harmonic transition-state theory on rev-vdW-DF2 run on the reaction AlH3(N(CH3)3)* → AlH3* + N(CH3)3* on Mo(110) precovered with 2.9 (CH3)3CN per nm², 1.75 nm² cell (remark: this method missed its lab check on clean surfaces' barriers; only an estimate, as no saddle converged; may be too fast, as any rise to the separated fragments isn't counted) finished: common logarithm of the reaction probability per surface collision from the gas phase at 300 °C, layer blocking not included = 0.0